Simulation summary

aqueous oxidation of the Si-Si bond of Si(OH)-Si at a corner of a ten-atom cage cut from silicon and capped with H, as on a (111) face (a cluster model of silicon) by peracetic acid, 3 additional explicit water molecules, 1 M etchant, stepwise oxidation / ωB97M-V/SMD//B3LYP-D4 (remark: this method missed its lab check) / largest free energy barrier at 25 °C measured from the reactants or any preceding minimum: 88.8 kJ/mol / base-10 logarithm of the per-bond Eyring rate in s⁻¹ at 25 °C and an etchant concentration of 1 mol L⁻¹: -2.8 / log10 k_Eyring (second order, per bond, k in L mol⁻¹ s⁻¹, dilute limit, 25 °C): -2.8
adsorbed SiH3SiHSiH3 on tetragonal MoSi2(112) (Si termination, 12.1 O/nm² preadsorbed), 1.24 nm² surface supercell / rev-vdW-DF2 (remark: the surface itself rearranges; the layer has a lower arrangement that the search missed; may include a further rebuilding of the surface) / nearest surface Si distance from adsorbate H: 1.82 Å / minimum Si-Si bond length between adsorbate and surface: 2.39 Å / r_max(Si–H), adsorbate-internal bonds: 1.55 Å / intramolecular Si–Si bond length of the adsorbed species: 2.34 Å
α-quartz SiO2 in P3221, trigonal, defect pair of carbon on the silicon site and an interstitial copper atom, charge +2, spin 1/2, about C1 symmetry, nucleus: Si with 4 O at 1.59 to 1.68 Å and 1 Cu at 2.61 Å, 2.61 Å from the atom with the most spin / PBEsol on HSE06 geometries (remark: the isotropic part lacks core polarization) / isotropic ²⁹Si hyperfine parameter A_iso: 10.8 MHz / ²⁹Si anisotropic hyperfine parameter b (with A∥ = a + 2b): -0.68 MHz
α-Al2O3 in R-3c, rhombohedral, phosphorus on the aluminum site, net charge -4 e / r²SCAN / net atomic charge from Bader analysis for one O atom 2.7 Å from the center of the defect: -1.65 e / mean Bader charge per atom for 2 O atoms lying 2.8 Å from the defect center: -1.69 e / net atomic charge from Bader analysis for one O atom 2.9 Å from the center of the defect: -1.65 e / net atomic charge from Bader analysis for one Al atom 2.9 Å from the center of the defect: 2.50 e / net atomic charge from Bader analysis for one Al atom 3.0 Å from the center of the defect: 2.51 e / mean Bader charge per atom for 2 O atoms lying 3.0 Å from the defect center: -1.67 e
diffusion of the Sc self-interstitial along the Σ5 (210)[001] symmetric tilt grain boundary in L12 Al3Sc / GGA-PBEsol (remark: not checked against measurements; the defect's lowest form includes an antisite, and might come apart; a path might leave an antisite behind) / activation energy for migration along [001]: 1.73 eV
sinoite (Si2N2O), defect pair of an interstitial hydrogen atom and an interstitial hydrogen atom, charge 0, atom: N with 3 Si at 1.71 to 1.72 Å, 4.5 Å from the defect / r²SCAN / net Bader charge on N in the ground state: -2.31 e / Bader charge difference Δq of N (defective minus pristine crystal): 0.00 e
the reaction Ta(NH3)I2* → Ta(NH2)(HI)I* on N-terminated ε-TaN(10-11) / harmonic transition-state theory on RPBE//rev-vdW-DF2 (remark: the barrier may be far too high, as the path may not begin at the reactant's lowest pose; only an estimate, as no saddle converged) / log10(k_1/s⁻¹), forward step, T = 200 °C: -6.4 / log10(k_1/s⁻¹), forward step, T = 300 °C: -3.2 / log10(k_1/s⁻¹), forward step, T = 400 °C: -0.9 / 300 °C reverse rate constant, log10(k/s⁻¹): 8.0
the aqueous oxidation of the Ge-H bond of GeH(GeH3)2-H (a cluster model of germanium) by H2O2 with F⁻, 3 further explicit waters, etchant at 1 mol/L, its parts already together, one-step oxidation / PBE0-D3(BJ)/SMD//B3LYP-D4 (remark: this method missed its lab check; the change with temperature is unreliable; B3LYP-D4 and ωB97M-V disagree, so the saddle may be misplaced; ωB97M-V's barriers for Ge and SiGe are far above those from measured etch rates) / decadic logarithm of the Eyring–Polanyi rate per bond in s⁻¹ at 80 °C with the pre-formed etchant complex at 1 mol dm⁻³: -7.5